DFT results

Ni substituting for Ga at a mixed (a+c) threading dislocation in GaN [P63mc] (Burgers vector b = 1/3⟨11-23⟩, ξ ∥ [0001], glide plane (1-100), most stable core structure found, defect spacing of 10.4 Å along the dislocation line) was studied in HSE06 on r2SCAN geometries (remark: the same calculation in r2SCAN missed its lab check in Si; may not be converged with the cell's size), where its dislocation binding energy of the defect with charge 0, positive if attractive equals 1.39 eV and its dislocation binding energy of the defect with charge -1, positive if attractive equals 1.42 eV.